First-principles data

With r2SCAN-D4//ωB97X-D3(BJ), we obtain for the gas-phase dissociative ionization e⁻ + Ir(EtCp)(C2H4) → Ir(C2H4) + EtCp⁺ + 2 e⁻ (remark: not checked against measurements; a ground state's spin is unsure) a reaction threshold energy from thermochemistry at 0 K of 11.66 eV. Calculations on a parallel bilayer of WSe2 with its upper layer shifted 1/6 of the cell's long diagonal from AbA AbA stacking (at -4% biaxial strain, sites lettered from the bottom, anions in capitals, AbA BcB is at 1/3) with r2SCAN+rVV10 (remark: not checked against measurements) yield an energy relative to AbA BcB stacking of 36.44 meV per unit cell, a d_int (distance between the layers' facing atomic planes) of 3.633 Å and an electrostatic potential of the top vacuum region relative to the bottom one of -5.9 mV.